Formula, Space group, Theory, Result
wadsleyite-type Zn2SiO4, -, r2SCAN meta-GGA, gap slope with pressure 28.8 meV/GPa; calculated gap slope with log volume -5.37 eV; calculated least direct gap slope with log volume -5.01 eV; hydrostatic bulk modulus 186 GPa
C4H3BrN2O, P21/c, r2SCAN+rVV10, gap slope with pressure -50.6 meV/GPa; calculated gap slope with log volume 0.78 eV; calculated least direct gap slope with log volume 0.78 eV; hydrostatic bulk modulus 15.4 GPa
Sn2CoO5, Cmcm, r2SCAN+U, gap slope with pressure 20.8 meV/GPa; calculated gap slope with log volume -3.35 eV; calculated least direct gap slope with log volume -3.87 eV; log moment slope with log volume 0.03; hydrostatic bulk modulus 162 GPa
Ruddlesden-Popper Zr3Ba4S10, I4/mmm, r2SCAN+rVV10, gap slope with pressure -27.6 meV/GPa; calculated gap slope with log volume 1.93 eV; calculated least direct gap slope with log volume 2.54 eV; hydrostatic bulk modulus 69.8 GPa
Sc4TiO4Se4, C2/m, r2SCAN meta-GGA, gap slope with pressure -9.7 meV/GPa; calculated gap slope with log volume 0.85 eV; calculated least direct gap slope with log volume 2.62 eV; hydrostatic bulk modulus 87.3 GPa
AuCuCs2I6, I4/mmm, r2SCAN+rVV10, gap slope with pressure -191 meV/GPa; calculated gap slope with log volume 2.96 eV; calculated least direct gap slope with log volume 2.71 eV; hydrostatic bulk modulus 15.5 GPa
Tl3B3S10, P-1, r2SCAN meta-GGA, gap slope with pressure 3.0 meV/GPa; calculated gap slope with log volume -0.06 eV; calculated least direct gap slope with log volume 0.26 eV; hydrostatic bulk modulus 19.1 GPa
Ge4As2Te7, R-3m, r2SCAN+rVV10, gap slope with pressure -55.2 meV/GPa; calculated gap slope with log volume 2.16 eV; calculated least direct gap slope with log volume 4.74 eV; hydrostatic bulk modulus 39.2 GPa